Simulation summary

Compound	Functional	Shortest bond from adsorbate C to surface Ru [Å]	Shortest bond from adsorbate O to surface Ru [Å]	Longest C-C bond length within the adsorbate [Å]	C-O bond length within the adsorbate [Å]
CH3CH2C(C)(O)CHCC* on Ru(10-15)	rev-vdW-DF2	2.01	1.92	1.55	1.45